* LaAuSn2 (P21/m, no. 11): r²SCAN density 8.93 g/cm³, energy above competing phases 12 meV/atom, cohesive energy 4.17 eV/atom, states at Fermi level 0.19 per eV per atom
* Th2SnC2 (C2/c): r²SCAN volume 22.1 Å³ per atom
* Hf3GeO8 (I-42m, no. 121): a learned potential, at 300 K with vibrations, on a structure that the potential relaxed and DFT didn't volume at 300 K with vibrations by a learned potential 10.79 Å³ per atom
* Li2Ni3F8 (C2/m, no. 12): r²SCAN+U shear modulus 23 GPa, Young's modulus 62 GPa
* HoTi2Ga4 (I4/mmm, no. 139), spin-paired calculation: r²SCAN volume 17.4 Å³ per atom
* cubic K3Sb: r²SCAN net moment 0.00 μB per atom
* VCo2Pt (R-3m, no. 166): r²SCAN net moment 0.28 μB per atom
* HfMnGe (Pnma, no. 62): r²SCAN calculated band gap 0.00 eV